Calculated properties

According to PBE+U, monoclinic Cr2 F10 Mg1 in C2 has a highest spin moment of any atom of 2.020 Bohr magnetons.
At the r2SCAN level, monoclinic K2 Na1 O13 V6 in C2/m shows a highest spin moment of any atom of 1.340 Bohr magnetons.